{"compound": "HCl on the clean TiO2-terminated tetragonal SrTiO3(001) surface", "system": "intact molecule, surface coverage 0.83 nm^-2", "method": "RPBE-D3//r2SCAN+rVV10", "remark": "not checked against measurements; the real surface's reconstruction is left out; at best metastable, as a reacted form is lower in r2SCAN+rVV10", "energy of adsorption, negative when adsorption is favorable [eV]": -0.20}
{"compound": "fluorinated α-Al2O3 (0001) surface with an F coverage of 15.3 nm⁻²", "system": "reaction AlH* + F* + SiH4(g) → AlH2* + SiH3F(g) at a top Al atom (originally bonded to 3 O and 3 F), lateral cell area of 1.37 nm²", "method": "ωB97M-V//r2SCAN+rVV10", "remark": "not checked against measurements", "ligand-uptake reaction energy [eV]": 1.01}
{"compound": "the reaction MoO2Br2* → MoO2Br* + Br* on Mo(110) precovered with 10.7 O per nm²", "system": "1.12 nm² cell", "method": "harmonic transition-state theory on RPBE//rev-vdW-DF2", "remark": "the layer has a lower arrangement that the search missed; the barrier may be too high, as the path starts above the reactants' lowest state; the layer rearranges into a higher form than its reference, and a lower one may exist", "log10 of the reactive sticking probability at 300 °C, assuming no blocking by the layer": -4.8}
{"compound": "thiophene adsorbed on Si0.5Ge0.5(100)-(2×1), with one H on each dimer atom", "system": "coverage 0.82 per nm², intact", "method": "r2SCAN+rVV10", "remark": "one random arrangement of the alloy", "shortest non-bonded adsorbate S to surface H distance [angstrom]": 2.94}
{"compound": "clean (001) face of TiSi2 in the C54 structure", "system": "intact adsorbed B2H6, adsorbate coverage of 0.64 per nm²", "method": "r2SCAN on r2SCAN+rVV10 geometries", "remark": "the thin slab distorts; the surface is metastable, as it has a lower form; at best metastable, as a reacted form is lower", "work function of the adsorbate-covered surface [eV]": 3.70}
{"compound": "H3O⁺-assisted cleavage of the Sn–N bond in Sn(OH)3-NHSn(OH)3 (a model cluster for the oxidized tin nitride surface) by HF in water", "system": "3 additional explicit water molecules, 1 M preassociated etchant, incoming ligand binds to the metal first", "method": "ωB97M-V/C-PCM//B3LYP-D4", "remark": "this method missed its lab check; the metal has fewer neighbors than in many solids, so may react far more easily than its film; the metal may hold too few waters; ωB97M-V's barriers on metals are below measured ones; forms with a further bridge, which can be much lower, were left out", "free energy of activation ΔG_act (25 °C, max. rise from reactants or any prior minimum) [kJ/mol]": 86.1, "log₁₀(k_TST/s⁻¹) per bond (25 °C, [preassociated etchant] = 1 M)": -2.3}
{"compound": "the gas-phase dissociative ionization e⁻ + Ta(NMe2) → Ta + NMe2⁺ + 2 e⁻", "method": "PBE0-D3(BJ)//ωB97X-D3(BJ)", "remark": "not checked against measurements; an atom's spin-orbit lowering may be too small; a ground state's spin is unsure; the ion is taken intact, though it has a lower isomer", "0 K thermochemical limit for the reaction [eV]": 12.26}
{"compound": "gaseous CuH2", "system": "name: copper dihydride", "method": "r2SCAN-D4//ωB97X-D3(BJ)", "remark": "not checked against measurements", "vertical ionization potential [eV]": 9.83, "vertical detachment energy of the anion [eV]": 2.73}